Simulation summary

- rhombohedral Bi3Se4 in R-3m, S substitutional on Se (SSe) (6-fold site), substituted fraction x = 1/16: HSE06+D3(BJ) ΔE_sub -0.10 eV
- La2YAlO6 in R-3, Ca substituting for Y, 1 in 4: AM05 (remark: doubtful: it includes the strain energy of another functional's geometry) ΔE_sub 3.57 eV
- RaB2SnO6 in R-3, Zr substituting for Sn, 1 in 7: GGA-PBEsol ΔE_sub -5.40 eV
- orthorhombic MgB4 in Pnma, Ta substitutional on Mg (TaMg), substituted fraction x = 1/8: SCAN (remark: doubtful: it includes the strain energy of another functional's geometry) ΔE_sub 2.92 eV
- hR24-WB3, C substitutional on B (CB), substituted fraction x = 1/24: PET-MAD-S 1.6 (machine-learned potential) ΔE_sub 1.49 eV
- MgCd2SSe2 in P3m1, Bi substituting for Se (next to 3 Cd and 3 Mg), 1 in 18: r2SCAN+D3(BJ) ΔE_sub 3.38 eV
- In6NP2As3 in P1, Se substituting for As (site 1 of 3), 1 in 12: r²SCAN (remark: doubtful) ΔE_sub -0.77 eV
- tetragonal Zr3GeO8 in I-42m, Re substitutional on Zr (ReZr) (4-fold site), substituted fraction x = 1/12: HSE06 ΔE_sub 8.48 eV